First-principles data

copper bound at the boron site in silica of OFF topology with 3 Ge; PBE-D4; binding of N2 78.2 kJ/mol; binding of CO2 44.8 kJ/mol; density 1.89 g/cm³; largest sphere that passes 5.8 Å